r²SCAN predicts that the 193Ir Mössbauer spectrum of magnesium cobalt iridium germanide (Mg₂CoIrGe₂) (Ibam) has an isomer shift against Ir metal (Ir) of -0.32 mm/s.
r²SCAN gives the 121Sb Mössbauer spectrum of PrSbO₄ (P2₁/c) an isomer shift against InSb (Sb) of 8.06 mm/s, a quadrupole coupling (Sb) of -3.24 mm/s, a field gradient Vzz (Sb) of 7.39 ×10²¹ V/m² and a field gradient's asymmetry (Sb) of 0.15.
r²SCAN predicts that Nb12ZnSn3 (Pmmm) has an interband ε2 (0.5 eV) of 103, an interband ε2 (0.75 eV) of 62, an interband ε2 (1 eV) of 32, an interband ε2 (1.25 eV) of 35, an interband ε2 (1.5 eV) of 33 and an interband ε2 (2 eV) of 27.
r²SCAN+rVV10 gives C₁₈H₁₄FNO₄ (P2₁) a field gradient Vzz (N) of -7.21 ×10²¹ V/m², a field gradient's asymmetry (N) of 0.11, a quadrupole coupling size (N) of 3.57 MHz, a highest NQR line (N) of 2.77 MHz, a field gradient Vzz (F) of 27.3 ×10²¹ V/m² and a field gradient's asymmetry (F) of 0.17.